DFT results

DD-PBE0 on HSE06 geometries gives a substitutional copper dopant (CuSi) in elemental silicon (charge -2, spin 1/2, about Cs symmetry, nucleus: Si with 4 Si at 2.34 to 2.36 Å, 5.81 Å from the atom with the most spin) (remark: the isotropic part lacks core polarization) an isotropic HFCC of ²⁹Si of -11.1 MHz and a ²⁹Si anisotropic HFCC A_aniso (A∥ = A_iso + 2A_aniso) of -2.26 MHz. DD-PBE0 on HSE06 geometries gives the hydrogen-oxygen pair (Hᵢ–Oᵢ) in 4H-carborundum [P6₃mc, hexagonal] (4H polytype, charge 0, spin 1/2, about C1 symmetry, nucleus: Si with 4 C at 1.87 to 1.90 Å, 2.75 Å from the atom with the most spin) (remark: this charge is never the stable one; the isotropic part lacks core polarization) an isotropic HFCC of ²⁹Si of 2.61 MHz and a ²⁹Si anisotropic HFCC A_aniso (A∥ = A_iso + 2A_aniso) of -2.36 MHz.